According to DFT-PBEsol, interstitial H atom in a symmetric Pt(111)/amorphous HfO₂/Pt(111) structure (electrode side of interface 1, 3.0 Å from the interface, 9.9×10¹³ /cm²) (remark: one site in one model; only its sign was checked against measurements) has an electron barrier shift (positive for an increase in effective work function) of 0.02 eV. At the LAK level, O on N's site in a stack of amorphous HfO2 between TiN(001) electrodes with 5.2 more O per nm² (4.3 Å inside the electrode from interface 1, at a site bonded to 6 Ti, 8.6×10¹³ per cm²) (remark: one site in one model; only its sign was checked against measurements) shows an electron barrier shift (positive for an increase in effective work function) of -0.02 eV. According to DFT-r2SCAN, F occupying one O lattice site in an orthorhombic-phase Hf₀.₅Zr₀.₅O₂ stack with W(001) contacts on both sides (at interface 2, 2.2 Å away from the last atomic plane of the electrode, bonded to 1×W and 2×Zr, 7.5×10¹³ cm⁻²) (remark: one site in one model; includes a wider rearrangement of the stack; only its sign was checked against measurements) has an electron barrier shift (positive for an increase in effective work function) of 0.00 eV. At the DFT-PBEsol level, Mg on Hf's site in a stack of monoclinic HfO₂(001) between Ti₃AlC(001) electrodes (at interface 1, 2.9 Å from the electrode's outer plane, bonded to 6 O, 7.5×10¹³ per cm²) (remark: one site in one model; the oxide holds a little charge at the Fermi level; only its sign was checked against measurements) shows an electron barrier shift (positive for an increase in effective work function) of 0.25 eV. According to DFT-r2SCAN, interstitial O in a stack of monoclinic HfO2(001) between TaN(001) electrodes (1.9 Å from the electrode's outer plane at interface 1, 7.5×10¹³ per cm²) (remark: one site in one model; the defect moves or rebonds away from this site; only its sign was checked against measurements) has an electron barrier shift (positive for an increase in effective work function) of 0.02 eV. According to LAK, Cl_O in the Mo(110)/a-SiO₂/Mo(110) stack with 1.8 excess O per nm² (at interface 1, 2.0 Å away from the last atomic plane of the electrode, bonded to 2×Mo and 1×Si, 8.9×10¹³ cm⁻²) (remark: one site in one model; the defect moves or rebonds away from this site; includes another atom's leaving its site; includes a wider rearrangement of the stack; only its sign was checked against measurements) has an electron barrier shift (positive for an increase in effective work function) of 0.16 eV. At the DFT-r2SCAN level, Al on N's site in a stack of amorphous HfO2 and amorphous SiO2 between TiN(001) electrodes with 1.7 more O per nm² (2.3 Å from the electrode's outer plane at interface 1 (with the amorphous HfO2), at a site bonded to 5 Ti, 8.6×10¹³ per cm²) (remark: one site in one model; the defect moves or rebonds away from this site; includes another atom's leaving its site; includes a wider rearrangement of the stack; only its sign was checked against measurements) shows an electron barrier shift (positive for an increase in effective work function) of -0.25 eV. At the DFT-PBEsol level, a Ti vacancy in a stack of orthorhombic Hf0.5Zr0.5O2 between TiN(111) electrodes (first atomic layer on the electrode side of interface 1, site bound to 3 N, 1 O and 1 Zr, 6.3×10¹³ defects/cm²) (remark: one site in one model; the defect moves or rebonds away from this site; includes another atom's leaving its site; includes a wider rearrangement of the stack; another form of the defect shifts it differently; the oxide holds a little charge at the Fermi level; only its sign was checked against measurements) shows an electron barrier shift (positive for an increase in effective work function) of 0.22 eV. According to DFT-PBEsol, O vacancy in amorphous ZrO₂ stack with Pt(111) electrodes (at interface 2, 2.1 Å away from the last atomic plane of the electrode, bonded to 1×Pt and 3×Zr, 9.9×10¹³ cm⁻²) (remark: one site in one model; includes a wider rearrangement of the stack; only its sign was checked against measurements) has an electron barrier shift (positive for an increase in effective work function) of -0.14 eV. According to DFT-HSE06, interstitial nitrogen in a monoclinic ZrO₂(010) stack between TiN(001) electrodes (N = 9.2×10¹³ cm⁻², 2.0 Å from the electrode's outermost plane at interface 1) (remark: one site in one model; the defect moves or rebonds away from this site; only its sign was checked against measurements) has an electron barrier shift (positive for an increase in effective work function) of 0.44 eV. At the DFT-HSE06 level, La on Mo's site in a stack of amorphous Al2O3 between Mo(110) electrodes (at interface 1, 0.8 Å away from the last atomic plane of the electrode, bonded to 3×Al and 10×Mo, 8.9×10¹³ cm⁻²) (remark: one site in one model; includes a wider rearrangement of the stack; only its sign was checked against measurements) shows an electron barrier shift (positive for an increase in effective work function) of -0.45 eV. At the DFT-r2SCAN level, V_O in the a-Al₂O₃/W(110) stack (two W(110) electrodes, O excess of 6.2 nm⁻²) (at interface 2, 1.4 Å away from the last atomic plane of the electrode, bonded to 1×Al and 3×W, 8.8×10¹³ cm⁻²) (remark: one site in one model; only its sign was checked against measurements) shows an electron barrier shift (positive for an increase in effective work function) of -0.03 eV. According to DFT-r2SCAN, an N vacancy in a stack of amorphous Al2O3 between TaN(001) electrodes (4.4 Å inside the electrode from interface 1, at a site bonded to 6 Ta, 8.0×10¹³ per cm²) (remark: one site in one model; includes a wider rearrangement of the stack; only its sign was checked against measurements) has an electron barrier shift (positive for an increase in effective work function) of 0.05 eV. According to DFT-PBEsol, substitutional Al at the N site in an amorphous SiO₂ stack between TiN(001) electrodes with 1.7 extra O/nm² (at interface 1, 2.0 Å from the electrode's outer plane, bonded to 5 Ti, 8.6×10¹³ per cm²) (remark: one site in one model; the defect moves or rebonds away from this site; only its sign was checked against measurements) has an electron barrier shift (positive for an increase in effective work function) of -0.30 eV. According to DFT-PBEsol, interstitial O in a stack of monoclinic HfO2(010) between W(110) electrodes (1.7 Å from the electrode's outer plane at interface 1, 9.4×10¹³ per cm²) (remark: one site in one model; only its sign was checked against measurements) has an electron barrier shift (positive for an increase in effective work function) of 0.07 eV. According to DFT-HSE06, an extra O atom at an interstitial site in a stack of monoclinic HfO₂(010) between Mo(110) electrodes (N = 9.4×10¹³ cm⁻², 1.5 Å from the electrode's outermost plane at interface 1) (remark: one site in one model; only its sign was checked against measurements) has an electron barrier shift (positive for an increase in effective work function) of 0.06 eV.